Simulation summary

* niobium monoarsenide (NbAs) (space group #109), unsupported (100) film with a thickness of 0.69 nm, made, 4 atomic layers, with 2.4 Cl atoms/nm² adsorbed in an ordered layer on the top face, 300 K, current along [010]: PBEsol + non-self-consistent spin-orbit coupling on rescaled r²SCAN geometries (remark: not checked against measurements; a slightly lower magnetic state may exist; for the clean film: a slightly lower magnetic state may exist) ratio to the clean film's ballistic conductance (along the same crystal direction) 0.742
* tantalum monophosphide (TaP) (space group #109), unsupported (001) film with a thickness of 1.14 nm, made, 8 atomic layers, unlike faces with the top one Ta-terminated, with 9 H atoms/nm² adsorbed in an ordered layer on the top face, 300 K, current along the less conductive in-plane <100> axis: PBEsol + non-self-consistent spin-orbit coupling on rescaled r²SCAN geometries (remark: not checked against measurements; for the clean film: functionals differ widely on its moments) ratio to the clean film's ballistic conductance (along the same crystal direction) 0.709
* tantalum monoarsenide (TaAs) (space group #109), unsupported (001) film with a thickness of 1.17 nm, made, 8 atomic layers, unlike faces with the top one Ta-terminated, with 8.4 F atoms/nm² adsorbed in an ordered layer on the top face, 300 K, current along the more conductive in-plane <100> axis: RPBE on rescaled r²SCAN geometries (remark: not checked against measurements; for the clean film: a lower magnetic state may have been missed) ratio to the clean film's ballistic conductance (along the same crystal direction) 1.15
* tantalum(III) nitride (TaN) (space group #187), unsupported (0001) film with a thickness of 1.3 nm, made, 9 atomic layers, both faces Ta-terminated, with 6.7 Cl atoms/nm² adsorbed in an ordered layer on the top face, 300 K, current along [11-20]: PBEsol on rescaled r²SCAN geometries (remark: not checked against measurements; a slightly lower magnetic state may exist; the adsorbed atoms are so close that they probably repel and overlap; for the clean film: functionals differ widely on its moments) ratio to the clean film's ballistic conductance (along the same crystal direction) 0.554
* elemental rhodium (Rh) (space group #225), unsupported (111) film with a thickness of 3.08 nm, made, 14 atomic layers, with 8 O atoms/nm² adsorbed in an ordered layer on the top face, 300 K, current along [10-1]: PBEsol on rescaled r²SCAN geometries (remark: not checked against measurements; for the clean film: functionals differ widely on its moments) ratio to the clean film's ballistic conductance (along the same crystal direction) 0.833